Simulation summary

At the r2SCAN level, one impact of a neutral 25 eV Ar atom on fluorinated monoclinic HfO2(-111), with 18.3 F per nm², after adding 3.1 HF per nm² (at normal incidence onto a 0 K slab, aimed 0.1 Å from the highest Hf, flight line 0.82 Å from F (height 1.7 Å above the top) and 0.10 Å from Hf (at the top)) (remark: not checked against measurements; a longer run might end differently; one trajectory, not a mean) shows a permanent energy change of the relaxed substrate and any sputtered or scattered species at rest, referenced to the unbombarded substrate and free projectile of 1.59 eV. According to PBEsol on r²SCAN geometries, one impact of a neutral 50 eV Ar atom on F-covered α-cristobalite SiO2(101) (4.9 F atoms/nm²) (0° incidence (along the normal), aimed 0.1 Å from the top Si atom, passing an F 1.3 Å above the top at 0.72 Å and an Si 0.1 Å below the top at 0.10 Å, slab temperature 0 K) (remark: not checked against measurements; one trajectory, not a mean) has a permanent energy change of the relaxed substrate and any sputtered or scattered species at rest, referenced to the unbombarded substrate and free projectile of 3.82 eV. According to PBEsol on r²SCAN geometries, one impact of a neutral 25 eV Ne atom on fluorine-terminated silicon (100) in the 2×1 reconstruction (one F at each end of every dimer) (normal incidence, impact parameter 1.31 Å to Si (2.5 Å below the top) and 0.63 Å to another Si (3.9 Å below the top), slab at 0 K) (remark: not checked against measurements; not converged with the k-mesh; one trajectory, not a mean) has a ΔE_final of the relaxed Ne-holding slab and everything that left it, at rest, relative to the untouched slab plus free Ne of 6.31 eV. According to r2SCAN, one impact of a neutral 5 eV Cl atom on reconstructed bare β-Si3N4(0001) (incidence along the surface normal, lateral distance 1.78 Å to the N atom 0.8 Å below the top and 0.46 Å to the Si atom 1.9 Å below the top, slab temperature 0 K) (remark: not checked against measurements; one trajectory, not a mean) has a ΔE_final of the relaxed Cl-holding slab and everything that left it, at rest, relative to the untouched slab plus free Cl of -3.30 eV.